Simulation summary

Crystal & System & Functional & Remark & Core-level Zr 3d5/2 binding energy (from the vacuum level of the adsorbate-free surface, calibrated to one measured line) [eV] \\
\hline
hydroxylated (-111) face of monoclinic-phase ZrO2 bearing 4.5 bridging OH groups per square nanometer & surface Zr atom (bonded to 6 O, and to N of the adsorbate; 1.5 Å below the adsorbate-free surface's top heavy atom; one of 2 alike) beside the adsorbed product of the step O-H* + Hf(NMe2)4 → O-Hf(NMe2)3* + HNMe2, coverage 0.75 per nm² & HSE06 ΔSCF on r2SCAN+rVV10 geometries & its lab check passed, but had no case like this; its calibration, in a metal, may not carry over; the product may have lower forms; less sure for a transition metal in a compound & 186.07 \\